Hf2TiVO8 (space group Cm, #8), biaxial ε∥ = +2%, (100) plane; SevenNet-0 (machine-learned potential); volume: 13.7 Å³ per atom